First-principles data

Q: What does DFT (r2SCAN) give for UPd₂Al₃ intermetallic (P6/mmm)?
A: The heat of formation is -0.7 eV per atom.

Task: estimate the hybrid DFT (HSE06) result for Ba₅Nb₂O₉(O₂) (C2/c).
Answer: computed band gap 4.2 eV

Task: estimate the DFT (r2SCAN) result for Ca₂Au₉Zn₃ intermetallic (C222).
Answer: average volume per atom 19 Å³ per atom

Q: What does r2SCAN+rVV10 give for rhombohedral Ge₄Sb₂Te₇?
A: The heat of formation is -0.1 eV per atom.
Experiment gives Ge4Sb2Te7 (R-3m) a formation enthalpy of -134.9 kJ/mol (layered tetradymite-like, 298 K, silver-saturated, extrapolated from 455-505 K, EMF of galvanic cells).

Task: estimate the PBEsol+U+V (U and V by linear response) result for NiV₂Te₂O₁₀ (P1̄) (element: V).
Answer: PBEsol+U+V max. site moment 1.72 μB

Task: estimate the DFT (r2SCAN) result for Li3Sc5S8 (R-3m).
Answer: ρ 2.96 g cm⁻³, ΔE vs. competing phases -5 meV atom⁻¹, cohesive energy of the solid 5.10 eV per atom and Fermi-level density of states 0.25 per eV per atom

Q: What does r2SCAN+rVV10 give for magnesium zinc sulfide (MgZnS₂) (I4̄2d)?
A: The average volume per atom is 21 Å³ per atom.

Task: estimate the r2SCAN+rVV10, against HSE06's band edges result for a silver atom occupying a cadmium lattice site in Cd₂TeSe (P4̄m2).
Answer: acceptor ionisation energy (E_A − E_V) 0.21 eV, ionisation energy of the defect's deepest level with respect to the closer band edge 0.21 eV, defect emission peak energy 1.05 eV and classical energy barrier to non-radiative capture at the defect 2.83 eV